Calculated properties

Formula	Symmetry	System	Functional	Remark	Result
GaP (gallium phosphide)	-	Pd dopant on a Ga site, charge 0, spin 3/2, about Td symmetry, nucleus: Ga with 4 P at 2.36 to 2.37 Å, 3.84 Å from the atom with the most spin, mean of 12 alike	PBEsol on HSE06 geometries	the ground state is unsure	Voronoi spin population of the atom 0.023 electrons
4H-silicon carbide	-	Be–F complex ($\mathrm{Be_{Si}}$–$\mathrm{F_{C}}$), 4H polytype, charge 0, spin 1/2, on the hexagonal site of Si and the quasi-cubic site of C, about C1 symmetry, nucleus: Si with 3 C at 1.85 to 1.86 Å, with the most spin	r2SCAN on HSE06 geometries	this charge is never the stable one	Voronoi spin population of the atom 0.448 electrons
monoclinic hafnium oxide	P2$_{1}$/c, No. 14	Ba–Ti complex ($\mathrm{Ba_{Hf}}$–$\mathrm{Ti_{Hf}}$), charge -1, spin 1/2, about C1 symmetry, nucleus: Hf with 7 O at 2.01 to 2.32 Å, 2.11 Å from the atom with the most spin	HSE06	this charge is never the stable one	Voronoi spin population of the atom -0.003 electrons; d-orbital spin population in the atom's PAW sphere -0.003 electrons
zinc blende Si$_{0.5}$Ge$_{0.5}$	-	Co dopant on a Si site, an ordered alloy, charge -1, spin 1, about Cs symmetry, nucleus: Ge with 3 Si at 2.39 to 2.41 Å and 1 Co at 2.41 Å, 2.41 Å from the atom with the most spin	PBEsol on HSE06 geometries	-	Voronoi spin population of the atom -0.013 electrons